gaseous NHiPr, name: isopropylaminyl radical
functional: G0W0@ωB97X-D3(BJ)//ωB97X-D3(BJ)
remark: not checked against measurements
binding energy of occupied level 7, counted from the highest, with levels of like energy grouped: 14.9 eV
binding energy of occupied level 8, counted from the highest, with levels of like energy grouped: 15.6 eV
binding energy of occupied level 9, counted from the highest, with levels of like energy grouped: 16.8 eV
binding energy of occupied level 10, counted from the highest, with levels of like energy grouped: 19.2 eV
binding energy of occupied level 11, counted from the highest, with levels of like energy grouped: 22.7 eV
binding energy of occupied level 12, counted from the highest, with levels of like energy grouped: 23.7 eV

gaseous TiCl3(NHMe), name: trichloro(methylamido)titanium
functional: G0W0@ωB97X-D3(BJ)//ωB97X-D3(BJ)
remark: not checked against measurements
binding energy of occupied level 7, counted from the highest, with levels of like energy grouped: 12.9 eV
binding energy of occupied level 8, counted from the highest, with levels of like energy grouped: 13.3 eV
binding energy of occupied level 9, counted from the highest, with levels of like energy grouped: 13.4 eV
binding energy of occupied level 10, counted from the highest, with levels of like energy grouped: 15.4 eV
binding energy of occupied level 11, counted from the highest, with levels of like energy grouped: 15.8 eV
binding energy of occupied level 12, counted from the highest, with levels of like energy grouped: 17.2 eV

gaseous BCl3(thf), name: trichloro(tetrahydrofuran)boron
functional: G0W0@ωB97X-D3(BJ)//ωB97X-D3(BJ)
binding energy of occupied level 7, counted from the highest, with levels of like energy grouped: 13.3 eV
binding energy of occupied level 8, counted from the highest, with levels of like energy grouped: 13.6 eV
binding energy of occupied level 9, counted from the highest, with levels of like energy grouped: 14.0 eV
binding energy of occupied level 10, counted from the highest, with levels of like energy grouped: 14.9 eV
binding energy of occupied level 11, counted from the highest, with levels of like energy grouped: 15.7 eV
binding energy of occupied level 12, counted from the highest, with levels of like energy grouped: 16.3 eV

gaseous NbF3, name: niobium trifluoride
functional: G0W0@ωB97X-D3(BJ)//ωB97X-D3(BJ)
remark: not checked against measurements; a ground state's spin is unsure
binding energy of occupied level 7, counted from the highest, with levels of like energy grouped: 15.9 eV
binding energy of occupied level 8, counted from the highest, with levels of like energy grouped: 16.6 eV
binding energy of occupied level 9, counted from the highest, with levels of like energy grouped: 16.9 eV
binding energy of occupied level 10, counted from the highest, with levels of like energy grouped: 35.5 eV
binding energy of occupied level 11, counted from the highest, with levels of like energy grouped: 36.6 eV

gaseous NiCl2(py), name: dichloro(pyridine)nickel
functional: G0W0@ωB97X-D3(BJ)//ωB97X-D3(BJ)
remark: not checked against measurements
binding energy of occupied level 7, counted from the highest, with levels of like energy grouped: 11.0 eV
binding energy of occupied level 8, counted from the highest, with levels of like energy grouped: 11.2 eV
binding energy of occupied level 9, counted from the highest, with levels of like energy grouped: 11.3 eV
binding energy of occupied level 10, counted from the highest, with levels of like energy grouped: 11.3 eV
binding energy of occupied level 11, counted from the highest, with levels of like energy grouped: 11.4 eV
binding energy of occupied level 12, counted from the highest, with levels of like energy grouped: 11.6 eV

gaseous NbFCl3, name: trichlorofluoroniobium
functional: G0W0@ωB97X-D3(BJ)//ωB97X-D3(BJ)
remark: not checked against measurements
binding energy of occupied level 7, counted from the highest, with levels of like energy grouped: 13.7 eV
binding energy of occupied level 8, counted from the highest, with levels of like energy grouped: 13.7 eV
binding energy of occupied level 9, counted from the highest, with levels of like energy grouped: 13.9 eV
binding energy of occupied level 10, counted from the highest, with levels of like energy grouped: 16.1 eV
binding energy of occupied level 11, counted from the highest, with levels of like energy grouped: 16.6 eV
binding energy of occupied level 12, counted from the highest, with levels of like energy grouped: 25.0 eV

gaseous Al(vinyl)2, name: divinylaluminium
functional: G0W0@ωB97X-D3(BJ)//ωB97X-D3(BJ)
remark: not checked against measurements
binding energy of occupied level 7, counted from the highest, with levels of like energy grouped: 12.4 eV
binding energy of occupied level 8, counted from the highest, with levels of like energy grouped: 13.8 eV
binding energy of occupied level 9, counted from the highest, with levels of like energy grouped: 14.3 eV
binding energy of occupied level 10, counted from the highest, with levels of like energy grouped: 15.7 eV
binding energy of occupied level 11, counted from the highest, with levels of like energy grouped: 15.8 eV
binding energy of occupied level 12, counted from the highest, with levels of like energy grouped: 18.8 eV

gaseous SnH2I, name: dihydridoiodotin
functional: G0W0@ωB97X-D3(BJ)//ωB97X-D3(BJ)
remark: not checked against measurements
binding energy of occupied level 7, counted from the highest, with levels of like energy grouped: 12.5 eV
binding energy of occupied level 8, counted from the highest, with levels of like energy grouped: 16.1 eV
binding energy of occupied level 9, counted from the highest, with levels of like energy grouped: 16.8 eV
binding energy of occupied level 10, counted from the highest, with levels of like energy grouped: 21.1 eV